Within r²SCAN, quasi-harmonic to first order, Hf<sub>3</sub>LaN<sub>4</sub> (R-3m) is found to have a r²SCAN orientation-averaged coefficient of linear thermal expansion at 300 K of 6.8 ppm/°C, an average linear thermal expansion coefficient from 300 to 1000 K calculated with r2SCAN of 7.83 ppm/°C, an average Grüneisen parameter at 300 K (r2SCAN) of 1.70 and an α<sub>V</sub> B<sub>T</sub> (300 K, r²SCAN) of 4.44 MPa/K.
BaAlF5 (P212121) was studied in DFT-HSE06, where its computed E<sub>g</sub>^dir equals 10.01 eV.
Cu<sub>8</sub>Fe<sub>2</sub>O<sub>21</sub>P<sub>4</sub> (C2/m) was studied in r²SCAN+U, where its modulus of elasticity in shear equals 54 GPa and its E equals 140 GPa.
Al<sub>3</sub>AgAs<sub>2</sub>Te<sub>2</sub> (P-4m2) was studied in Meep, on r²SCAN with the gap of HSE06, where its metalens zone efficiency at 365 nm equals 18.8 %.
Al2CO (R-3m) was studied in DFT-r2SCAN, where its magnetization M equals 0.00 μ_B/atom.
Within DFT-r2SCAN, Al<sub>4</sub>YLa (F-43m) is found to have a mean atomic volume of 21.4 Å³/atom.
GeS<sub>2</sub> (P6<sub>3</sub>mc) was studied in an optimally tuned hybrid (PBE-based), where its SR exact-exchange weight from optimal tuning equals 20.1 % and its Wannier function spread (tuning orbital) equals 2.37 Å².
La4MgMo2O12 (R-3) was studied in r²SCAN+U, where its mean atomic volume equals 12.6 Å³/atom.
Mg2CdZnS4 (I-42m) was studied in Boltzmann equation in r²SCAN, where its r2SCAN BTE coherent share of κ<sub>lat</sub> at 300 K equals 1.31 %, its κ<sub>L</sub>,max/κ<sub>L</sub>,min at 300 K (r2SCAN, BTE) equals 1.34, its minimum over directions of the lattice thermal conductivity κ<sub>l</sub> at 300 K from r2SCAN Boltzmann transport equals 8.15 W/mK, its average frequency-normalised phonon linewidth at 300 K (Boltzmann transport, r2SCAN) equals 1.17 % and its lattice thermal conductivity (κ<sub>xx</sub> + κ<sub>yy</sub> + κ<sub>zz</sub>)/3 at 300 K in r2SCAN equals 10.0 W/mK.
Within DFT-r2SCAN, GaZn<sub>2</sub>NaSe<sub>4</sub> (I-42m) is found to have a density of 4.54 g/cm3, an energy relative to the most stable decomposition products of 48 meV atom⁻¹ and an atomisation energy per atom of 3.01 eV per atom.
Within Boltzmann equation in r²SCAN, GdZnAsO (P4/nmm) is found to have a proportion of the phonon thermal conductivity due to interband tunnelling at 300 K in r2SCAN of 2.16 % and a r2SCAN average phonon linewidth-to-frequency ratio at 300 K of 2.0 %.
Within DFT-r2SCAN, Mn<sub>3</sub>Ag<sub>4</sub>O<sub>8</sub> (R32) is found to have a density of 6.86 g/cm3, an energy relative to the most stable decomposition products of -29 meV atom⁻¹ and an atomisation energy per atom of 4.22 eV per atom.
FeO (C2/c) (temperature: 300) was studied in DFT-HSE06, where its HSE06-BTE ratio of four-phonon to total scattering for heat-conducting modes at T = 300 K equals 8.1 % and its Λ at κ<sub>cum</sub>/κ<sub>L</sub> = 0.5 (HSE06 phonon BTE, 300 K) equals 15.6 nm.
Ni<sub>4</sub>Ca<sub>3</sub>Si<sub>4</sub> (Immm) was studied in DFT-PBEsol, where its computed bandgap energy equals 0.00 eV.
Within G₀W₀@r²SCAN, Y3Te2S2 (C2/m) is found to have a G0W0 quasiparticle lifetime of electrons 2 eV above the Fermi level of 3.6 fs, an electron IMFP at 2 eV (G0W0) of 1.2 nm, an electron IMFP at 5 eV (G0W0) of 0.7 nm, a τ<sub>h</sub> at 2 eV (G₀W₀) of 15.0 fs and an inelastic scattering length of holes at 2 eV in the G0W0 approximation of 4.0 nm.
NaTaN2 (Fd-3m) was studied in DFT-HSE06, where its computed E<sub>g</sub>^dir equals 0.95 eV.
ZrSi<sub>2</sub>O<sub>6</sub> (C2/c) was studied in DFT-r2SCAN, where its density equals 3.50 g/cm3, its energy relative to the most stable decomposition products equals 58 meV atom⁻¹ and its atomisation energy per atom equals 6.77 eV per atom.
Within DFT-r2SCAN, Gd2Mo3O12 (C2/c) is found to have a modulus of elasticity in shear of 29 GPa and an E of 78 GPa.
ZnSeO3·H2O (P21/c) was studied in AMSET without the carriers' screening of phonons (r²SCAN's bands fitted to HSE06's, with spin-orbit coupling), where its fraction of hole scattering due to polar phonons in the pure crystal at 600 K equals 96 %, its thermoelectric power factor (PF) anisotropy ratio, best/worst axis, with hole doping optimized for the best axis (AMSET, T = 600 K) equals 1.2, its doping-optimised p-type AMSET power factor along the most favourable axis at 600 K equals 2.3 μW/(cm K²), its σ (p = 10¹⁹ cm⁻³, 600 K, AMSET) equals 1 S/cm and its μ<sub>p</sub> from AMSET at 600 K and 10¹⁹ holes/cm³ equals 0.0 cm² V⁻¹ s⁻¹.
Within r²SCAN+U+rVV10, NiNa<sub>2</sub>O<sub>2</sub> (Cmc2<sub>1</sub>) is found to have a density of 3.96 g/cm3 and an energy relative to the most stable decomposition products of -8 meV atom⁻¹.
the (210) ZrHfSb surface (Pnma) was studied in DFT-r2SCAN, where its surface energy equals 1.40 J/m².
Within r²SCAN+rVV10, AlSiCN (Pmn21) (temperature: 300) is found to have a c-axis phonon thermal conductivity κ<sub>ph</sub> at T = 300 K (Boltzmann transport equation, r²SCAN meta-GGA) of 240.49 W/mK.
MoLaGe<sub>3</sub> (P6<sub>3</sub>/mmc) was studied in anisotropic Eliashberg theory in PBEsol, where its T<sub>c</sub> (aniso. Eliashberg) equals 0.5 K.
Within r²SCAN+rVV10, Zr<sub>2</sub>Se<sub>2</sub>S (C2/m) is found to have a K<sub>0</sub> of 81 GPa.
Within DFT-HSE06, Pt<sub>2</sub>Se<sub>3</sub> (R-3m) is found to have a computed bandgap energy of 0.00 eV.
Zn<sub>2</sub>Rb<sub>2</sub>O<sub>3</sub> (C2/m) (element: O, hole: half) was studied in r²SCAN, with half a hole, where its first-inflection energy of the O 1s absorption edge with half a core electron removed equals 531.9 eV, its E<sub>peak</sub> (first peak, O K-edge NEXAFS, HCH) equals 536.0 eV, its O 1s X-ray absorption cross section at the lowest-energy peak with half an electron removed from the core level equals 1.325 Mb and its half-core-hole (HCH) energy of the oxygen K-edge absorption maximum equals 536.0 eV.
Within DFT-r2SCAN, Er2GeO5 (P21/c) is found to have a mean atomic volume of 13.1 Å³/atom.
Within r²SCAN+rVV10, with independent particles, BiSn4Te3 (I4/mmm) (gap: HSE06, wavelength: 193, period: 100, width: 30, height: 150) is found to have a film n at 193 nm of 1.51 and an optical constant k of the film at 193 nm of 1.86.
Al<sub>6</sub>Fe<sub>5</sub> (I4/mmm) was studied in r²SCAN+rVV10, where its mean atomic volume equals 12.2 Å³/atom.
Within DFT-r2SCAN, the (011) GaLaTe<sub>2</sub> surface (P2<sub>1</sub>/m) is found to have a surface energy of 0.39 J/m².
Within DFT-HSE06, Ta<sub>3</sub>NaO<sub>8</sub> (P2<sub>1</sub>/c) is found to have an electronic contribution to the dielectric constant of 4.22, a lowest Γ-point optical vibrational wavenumber of 45 1/cm and a highest Γ-point phonon frequency including LO–TO splitting of 946 1/cm.
the (210) half-Heusler SnNiZr surface (F-43m) (treated as non-magnetic) was studied in DFT-r2SCAN, where its surface energy equals 2.12 J/m².